- ring-closed C(CH<sub>2</sub>CH<sub>3</sub>)(SiI<sub>3</sub>)CHCHCHCH adsorbed on the silicon-terminated (111) face of CoSi<sub>2</sub>: optB88-vdW//rev-vdW-DF2 (remark: the same calculation in rev-vdW-DF2 missed its lab check on binding energies) adsorption free energy in the harmonic approximation at 200 °C and 10 Pa 0.51 eV, adsorption free energy in the harmonic approximation at 300 °C and 10 Pa 0.80 eV, adsorption free energy in the harmonic approximation at 400 °C and 10 Pa 1.09 eV
- Co + As system (two neutral atoms in free space), lowest state found, impact parameter b = 0, vs. E<sub>cm</sub>: scalar-relativistic Hartree-Fock (remark: not checked against measurements) distance of closest approach at 3 eV 1.865 Å, distance of closest approach at 10 eV 1.561 Å, distance of closest approach at 30 eV 1.279 Å, distance of closest approach at 100 eV 1.009 Å, distance of closest approach at 300 eV 0.786 Å, distance of closest approach at 1000 eV 0.556 Å
- dissociation of gaseous GeH<sub>2</sub>(OH)<sub>2</sub>⁻ into GeH<sub>2</sub>(OH)⁻ and OH: ωB97M-V//ωB97X-D3(BJ) (remark: not checked against measurements; the ion is at best metastable) reaction energy for dissociation at 0 K 2.09 eV
- phosphosilicate glass (PSG) with P:Si = 1:8 (Si<sub>32</sub>P<sub>4</sub>O<sub>74</sub> model), one HF molecule, guest stationary in the most stable position of one cell, its centre 2.61 Å from the nearest atom of the empty glass, nearest guest–host pair H–O at 1.53 Å: r2SCAN+rVV10 (remark: the glass is a bond-switching model) highest harmonic vibrational wavenumber of the guest in the rigid glass 3060 1/cm, 2nd highest harmonic frequency of the guest (host atoms fixed) 990 1/cm, 3rd highest harmonic eigenfrequency of the guest with the glass immobilised 830 1/cm, 4th highest harmonic vibrational wavenumber of the guest in the rigid glass 230 1/cm, 5th highest harmonic vibrational wavenumber of the guest in the rigid glass 150 1/cm, 6th highest harmonic vibrational wavenumber of the guest in the rigid glass 110 1/cm
- HCl on an a-Al<sub>2</sub>O<sub>3</sub> surface with an OH density of 7.2 nm⁻², coverage 0.90 per nm², reacted: split into Cl (on Al) and H (on O), 1 Cl-H bond opened: ωB97M-V//r2SCAN+rVV10 (remark: not checked against measurements; one small patch, and a learned potential made the glass; the surface is metastable, as it has a lower form; other products may be lower) reactive chemisorption energy, gas-phase reference (negative = exothermic) -1.40 eV
- protonolysis reaction SiCl(CH<sub>3</sub>)<sub>3</sub>(g) + HCl(g) → SiCl<sub>2</sub>(CH<sub>3</sub>)<sub>2</sub>(g) + CH<sub>4</sub>(g): transition-state theory with Eckart tunneling on r2SCAN-D4//ωB97X-D3(BJ) (remark: the same calculation in ωB97M-V missed its lab check on rates) common logarithm of the high-pressure limiting rate coefficient in cm³ molecule⁻¹ s⁻¹ at 100 °C -32.8, common logarithm of the high-pressure limiting rate coefficient in cm³ molecule⁻¹ s⁻¹ at 200 °C -28.7, common logarithm of the high-pressure limiting rate coefficient in cm³ molecule⁻¹ s⁻¹ at 300 °C -26.0, common logarithm of the high-pressure limiting rate coefficient in cm³ molecule⁻¹ s⁻¹ at 400 °C -24.0
- hydroxylated (101) surface of α-cristobalite SiO<sub>2</sub>, 4.9 OH nm⁻², all single silanols, reaction O-Sn(NMe2)3* + H2O + H2O → O-Sn(NMe2)2(OH)* + HNMe2 + H2O (co-reactant's ligand exchange; following O-H* + Sn(NMe2)4 → O-Sn(NMe2)3* + HNMe2; the grafted Sn is bonded to one O of the surface), 1.63 nm² surface cell: HSE06-D3(BJ)//r2SCAN+rVV10 (remark: r2SCAN+rVV10 missed its lab check on barriers) barrier height referenced to the adsorbed state 0.34 eV, transition-state energy relative to the separated reactants -0.86 eV, E<sub>a</sub>,rev (from adsorbed products) 0.58 eV, maximum uphill energy along the full pathway through desorption, from any state to any later one 1.29 eV
- amorphous In-Ga-Zn oxide (In:Ga:Zn = 2:1:1), In atom (bonded to 5 O; 3.47 Å from the defect) at interstitial H (charge -1; as H on metal; nearest metals In at 1.9 Å, In at 1.9 Å, In at 2.9 Å, Zn at 3.3 Å and Ga at 3.4 Å): r²SCAN (remark: such values missed their lab check, which had only other elements; a learned potential made the glass; usually not the lowest form at this charge; the sign means little, as η is near 1) indium-115 quadrupolar coupling C_Q -107 MHz, electric field gradient asymmetry parameter 0.96
- polar orthorhombic HfO<sub>2</sub> (space group Pca2₁), 0% biaxially strained (011) film, homogeneous polarization reversal along the T-phase path: GGA-PBEsol (remark: the same calculation in r2SCAN+rVV10 missed its lab check; real films switch at far lower fields) theoretical intrinsic coercivity from the steepest slope of the polarization-reversal path, forward 17.9 MV/cm, intrinsic coercive field from max. dE/dP along the path, backward switching 17.8 MV/cm
- H-passivated Si(100)-(2×1), each dimer atom bonded to one H, reaction Si-H* + AlCl3 → Si-AlCl2* + HCl (ligand exchange on a hydrogen-ended surface), 1.18 nm² surface cell: HSE06-D3(BJ)//r2SCAN+rVV10 (remark: not checked against measurements) barrier height referenced to the adsorbed state 1.43 eV, transition-state energy relative to the separated reactants 0.54 eV, E<sub>a</sub>,rev (from adsorbed products) 0.41 eV, maximum uphill energy along the full pathway through desorption, from any state to any later one 1.61 eV
- Cu<sub>2</sub>KSe<sub>2</sub> (I4/mmm), r2SCAN-optimized geometry: r2SCAN + SOC + Boltzmann transport with a constant mean free path (remark: the same calculation in r2SCAN missed its lab check; so anisotropic that a polycrystal's value can lie far from the mean) low-field ordinary Hall constant at 295 K for a field applied along the a direction (positive if hole-like) 5.91 ×10⁻¹⁰ m³/C, low-field ordinary Hall coefficient R<sub>H</sub> at 295 K for B ∥ c 2.67 ×10⁻¹⁰ m³/C, direction-averaged ordinary low-field Hall coefficient R<sub>H</sub> at 295 K (negative for electrons) 4.83 ×10⁻¹⁰ m³/C
- In-Ga-Zn oxide (amorphous, 2:1:2 metal atomic ratio), O atom (neighbours Ga at 2.00 Å (which has 5 O), Zn at 2.15 Å (5 O), In at 2.16 Å (4 O), In at 2.44 Å (6 O); 3.36 Å from the defect) at an O vacancy (charge +1; the missing O was bonded to 3 In and 1 Zn; nearest metals In at 2.0 Å, Zn at 2.1 Å, In at 2.2 Å, In at 2.6 Å and Zn at 3.6 Å): LAK on r2SCAN geometries (remark: not checked against measurements; a learned potential made the glass; this form is never the stable one in HSE06) isotropic ¹⁷O hyperfine constant a<sub>iso</sub> -32.2 MHz, ¹⁷O HFC tensor principal value of least magnitude -24.0 MHz, principal ¹⁷O hyperfine coupling constant of intermediate magnitude -24.2 MHz, largest-magnitude principal component of the oxygen-17 hyperfine interaction -48.5 MHz